First-principles data

SrNi5P2 (space group Immm)
functional: DFT-r2SCAN
incompressibility: 123 GPa

Cl₈Fe₂Na₃ (space group No. 12)
functional: r2SCAN+U+rVV10
cell volume per atom: 24.6 Å3/atom